Calculated properties

thermal ALD of CuAl2 on Al-terminated θ-CuAl2(001) from Cu(acac)2, then Al(CH3)3, doses: 10 Pa for 2 s then 100 Pa for 10 s, with 5 s purges, acac: acetylacetonate by a mean-field microkinetic model on RPBE//rev-vdW-DF2 (worse than guessing on published processes) (remark: this model missed its lab check; the precursor already loosens a ligand as it lands; the model has no sink for the precursor's carbon, so any that stays limits growth; saturation is unsure, as dense layers rebuild the surface; no growth of CuAl2, with solid Al2O3 favoured; that may be false, as this functional puts deposition too far uphill; the co-reactant alone keeps depositing its own metal; not yet steady) => net Al atom uptake per ALD cycle at 400 °C 0.020 atoms/nm², net Cu atom uptake per ALD cycle at 400 °C 0.00 atoms/nm²
fluorine at the coincidence-lattice interface between the (110) face of Mo and the (001) face of TiN, one solute per 0.84 nm² of interface, lattice-matched at 12:10 surface cells with a 26.2° twist, mismatch strain of -1.9% and -4.1% taken up by TiN by DFT (r2SCAN) (remark: this method missed its lab check; an idealized interface, with no sites tried inside the TiN; the fracture surfaces are metastable) => solute-induced change in the work of separation per solute atom in the Rice-Wang model, solute on the Mo side after fracture (negative = embrittling) -2.59 eV, change in ideal work of separation per area, solute remaining on the Mo surface -0.49 J/m²
tetragonal TaAl3 (tantalum trialuminide) (I4/mmm, no. 139), D022 structure, in tension along [001], other stresses relaxed by DFT (r2SCAN) (remark: past the first instability in r2SCAN) => transverse strain ε⊥ orthogonal to [100] and the load under an applied tensile strain of 17.5% -1.5 %, transverse strain ε⊥ orthogonal to [100] and the load under an applied tensile strain of 20% -1.6 %, transverse strain ε⊥ orthogonal to [100] and the load under an applied tensile strain of 22.5% -1.7 %, transverse strain ε⊥ orthogonal to [100] and the load under an applied tensile strain of 25% -1.8 %, transverse strain ε⊥ orthogonal to [100] and the load under an applied tensile strain of 27.5% -1.9 %, transverse strain ε⊥ orthogonal to [100] and the load under an applied tensile strain of 30% -2.0 %
gas-phase reaction SiMe3Et → SiHMe3 + C2H4 by ωB97M(2)//PBE0-D3(BJ) (remark: not checked against measurements) => reaction enthalpy change, ΔH_rxn (298 K) 128.9 kJ/mol